Simulation summary

Crystal	Space group	System	Theory	Remark	Surface formation energy [J/m²]
NiIr2	No. 139	(001) facet, 21.6 Å film	PBEsol	-	3.4
NiPdCo3Fe5	No. 99	(110) facet, 5.7 Å film	HSE06	doubtful: it includes the strain energy of another functional's geometry	2.1
Sn2InNi8	No. 71	(001) facet, 10.9 Å film	PBEsol	-	2.1
Sc5Ag4Al	P4/mmm	(110) surface, 9.6 Å film	HSE06	doubtful: it includes the strain energy of another functional's geometry	1.3
Zn2CdO3	No. 119	(100) facet, 5.0 Å film	PBEsol	-	1.0
InLa5Se4	No. 87	(100) facet, 9.7 Å film	r2SCAN	-	0.8
NiCuO2	No. 12	(100) facet, 9.7 Å film	r2SCAN	doubtful	0.8
Zn2AgSc4Mg	No. 166	(11-20) facet, 9.6 Å film	PBEsol	-	1.3
Ag3Pd	No. 59	(100) facet, 4.7 Å film	PET-OMat-S (machine-learned potential)	-	0.9
SnHgNa2Se4	No. 82	(100) facet, 13.5 Å film	HSE06	-	0.2
InAuTe2	No. 121	(001) facet, 20.7 Å film	optPBE-vdW	doubtful: it includes the strain energy of another functional's geometry	0.2
TaLaCa2O6	No. 12	(010) facet, 11.7 Å film	HSE06	-	0.9
AlB2-type tantalum diboride	No. 191	(11-20) facet, 4.6 Å film	PBEsol	-	3.0
AlPrH6	No. 166	(11-20) facet, 9.4 Å film	PBEsol	-	0.6
Nb2CSb	No. 166	(11-20) facet, 6.5 Å film	r2SCAN	-	1.9
HfY2O5	No. 63	(001) facet, 10.8 Å film	MACE-MPA-0 (machine-learned potential)	-	1.3